low-density amorphous InGaZnO₄ (4.75 g/cm³), O atom (bonded to 2 Ga and 1 Zn; 3.82 Å from the defect) at interstitial H (charge +1; as a hydroxyl; nearest metals Zn at 2.6 Å, In at 2.6 Å, In at 2.7 Å, Ga at 3.3 Å and Ga at 3.6 Å) | HSE06 on r²SCAN geometries (remark: such values missed their lab check; a learned potential made the glass; includes a lasting rearrangement of the glass) | nuclear quadrupole coupling constant C_Q of ¹⁷O 6.03 MHz
amorphous oxide of Ga and Zn in the atomic ratio 1:1, O atom (neighbours Zn at 1.82 Å (which has 3 O), Zn at 1.86 Å (4 O), Zn at 1.97 Å (4 O); 3.28 Å from the defect) at an O vacancy (charge 0; the missing O was bonded to 2 Ga and 2 Zn; nearest metals Ga at 1.4 Å, Ga at 1.6 Å, Zn at 2.3 Å, Zn at 2.8 Å and Zn at 2.9 Å) | r²SCAN ΔSCF (remark: not checked against measurements; a learned potential made the glass) | O 1s core-level shift (CLS) from the mean O binding energy in the pristine film -0.95 eV
diamond cubic Si (Fd-3m), Ge on Si's site next to interstitial N, charge 0, spin 1/2, about Cs symmetry, nucleus: Si with 1 N at 1.76 Å, 2 Si at 2.33 Å and 1 Ge at 2.49 Å, 3.0 Å from the atom with the most spin | r²SCAN on HSE06 geometries (remark: the isotropic part lacks core polarization) | ²⁹Si Fermi contact term -57.5 MHz | anisotropic ²⁹Si hyperfine constant b (A∥ = a + 2b) -1.41 MHz
w-Ga₀.₈₇₀Sc₀.₁₃₀N with a 180° domain wall on (213̄0), IDB* wall with one kink per 2.5 unit cells, moving by kink propagation, one random alloy configuration with 216 sites | PBEsol on r²SCAN+rVV10 geometries (remark: not checked against measurements) | EDW 286 mJ/m²
polar orthorhombic (Pca21) Hf₀.₂₅Zr₀.₇₅O₂ with Sr on 3.12% of the cation sites and compensating vacancies on 1.56% of the O sites, 0 GPa, Zr₂₄Hf₇SrO₆₃ quasirandom supercell, single configuration | r²SCAN+rVV10 | average Bader charge of Sr 1.59 e | average Bader charge of Zr 2.68 e | average Bader charge of Hf 2.73 e | average Bader charge of O -1.35 e
the reaction Mo((CH3)3CNH)N* → Mo((CH3)3CN)N* + H* on Mo/N-terminated β-Mo2N(001) | harmonic transition-state theory on rev-vdW-DF2 (remark: this method missed its lab check on barriers) | log10(kf/s⁻¹) at 200 °C 3.7 | log10(kf/s⁻¹) at 300 °C 5.4 | log10(kf/s⁻¹) at 400 °C 6.5
zincite (zinc monoxide), antimony at the zinc position, charge +2, spin 1/2, about C3v symmetry, nucleus: Zn with 4 O at 1.93 to 2.09 Å, 3.35 Å from the atom with the most spin, mean of 3 alike | HSE06 hybrid DFT (remark: this charge is never the stable one; the isotropic part lacks core polarization) | ⁶⁷Zn A-tensor principal value closest to zero 0.48 MHz | ⁶⁷Zn principal hyperfine coupling constant (intermediate in magnitude) 0.63 MHz | ⁶⁷Zn HFC tensor eigenvalue of greatest magnitude 1.50 MHz
gas-phase reaction WCp(CO)2(NO) → WCp(CO)(NO) + CO | a collision-limit estimate on CCSD(T)//PBE0-D3(BJ) (remark: not checked against measurements; a ground state's spin is unsure) | log10(k∞,max/s⁻¹) at 200 °C -8.3 | log10(k∞,max/s⁻¹) at 300 °C -3.6 | log10(k∞,max/s⁻¹) at 400 °C -0.4
zinc-blende SiGe (F-43m), B on Ge's site next to a vacancy of Si, an ordered alloy, charge +1, atom: B with 3 Si at 2.03 Å, part of the defect | r2SCAN meta-GGA | QTAIM atomic charge of B in the ground state -1.49 e
PH₃ on a-SiO₂ with 4.1 F per nm², not dissociated, surface concentration 0.69E14 cm-2 | HSE06-D3//r²SCAN+rVV10 (remark: not checked against measurements; one small patch, and a learned potential made the glass; the surface is metastable, as it has a lower form) | adsorption energy (negative if bound) -0.36 eV
dissociative electron ionisation of an isolated VO(NH₂)₃ molecule into VO(NH₂)₂⁺, neutral NH₂ and 2 outgoing electrons | CCSD(T)//ωB97X-D3(BJ) (remark: not checked against measurements; some of this molecule's thresholds have a large triples correction) | thermochemical onset at 0 K 10.94 eV
hydroxyl-covered monoclinic HfO₂(1̄11) with OH densities of 2.3 nm⁻² (terminal) and 2.3 nm⁻² (bridging), surface Hf atom (bonded to 6 O, and to N of the adsorbate; 1.8 Å below the adsorbate-free surface's top heavy atom; one of 2 alike) beside the adsorbed product of the step O-H* + Mo(NtBu)2(NMe2)2 → O-Mo(NtBu)2(NMe2)* + HNMe2, adsorption density 0.76 nm⁻² | r²SCAN on r²SCAN+rVV10 geometries (remark: the product may have lower forms) | atoms-in-molecules (AIM) charge on Hf in the ground state 2.64 e | Bader charge on core-ionised Hf, counting the hole's positive charge 2.77 e